Within transition-state theory on HSE06-D3(BJ)//r²SCAN+rVV10, the reaction MoF6 → MoF5* + F* at a full inhibitor layer of (dimethylamino)trimethylsilane (bound by SiMe3(NMe2) + H* → SiC3H9* + C2H7N; 2.8 per nm²) on a-SiO2 slab with 4.1 surface OH per nm² (1.45 nm² supercell, gas pressure 10 Pa) (remark: not checked against measurements; from a constrained structure, not a true saddle; includes a rearrangement of the surface; one patch of a glass that a learned potential made; the product can fall back, so it assumes a further step that takes 1 s; the slab has a lower form; with estimated vibrations) is found to have a log10 of the net rate per site in s⁻¹, ignoring competing reactions (250 °C) of -16.6, a log10 of the net rate per site in s⁻¹, ignoring competing reactions (400 °C) of -15.6 and a log10 of the net rate per site in s⁻¹, ignoring competing reactions (550 °C) of -15.0.